First-principles data

Compound	System	Functional	Remark	Result
hydroxylated (101) surface of α-cristobalite SiO2, 4.9 OH nm⁻², all single silanols	reaction O-Ni(acac)* + H2 → O-NiH* + Hacac (co-reactant's ligand exchange; following O-H* + Ni(acac)2 → O-Ni(acac)* + Hacac; the grafted Ni is bonded to one O and one OH of the surface), 1.63 nm² supercell	transition-state theory on RPBE//r2SCAN+rVV10	r2SCAN+rVV10 missed its lab check on barriers	lg(r/s⁻¹) per free surface site, gas → TS, 1 Torr, 100 °C -16.8; lg(r/s⁻¹) per free surface site, gas → TS, 1 Torr, 200 °C -12.5; lg(r/s⁻¹) per free surface site, gas → TS, 1 Torr, 300 °C -9.7; lg(r/s⁻¹) per free surface site, gas → TS, 1 Torr, 400 °C -7.8
Ge(111), with one H on each top Ge atom	etch step (*Ge)SiHCl2 + HCl(g) → *GeH + SiHCl3(g) (HCl breaking the last Si-Ge back bond), 1.25 nm² cell	transition-state theory on rev-vdW-DF2//r2SCAN+rVV10	r2SCAN+rVV10 missed its lab check on barriers	common logarithm of the rate in s⁻¹ per empty site for crossing the barrier from the gas at 1 Torr and 25 °C -17.4; common logarithm of the rate in s⁻¹ per empty site for crossing the barrier from the gas at 1 Torr and 250 °C -8.8; common logarithm of the rate in s⁻¹ per empty site for crossing the barrier from the gas at 1 Torr and 600 °C -4.0; log₁₀ of the surface reaction rate constant k (s⁻¹) from the adsorbed state at 25 °C -12.2; log₁₀ of the surface reaction rate constant k (s⁻¹) from the adsorbed state at 250 °C -2.4